DFT-PBE run on SrAuSi (space group P-6m2) finished: net moment = 0.0 μB per atom
DFT (r2SCAN) run on Au5Cs2 (space group P6_3/mmc) finished: net moment = 0.0 μB per atom
r2SCAN+U run on F6Fe2NiO (space group C2/c) finished: calculated band gap = 3.1 eV
DFT (r2SCAN) run on RuSiSr (space group P4/nmm) finished: net moment = 0.0 μB per atom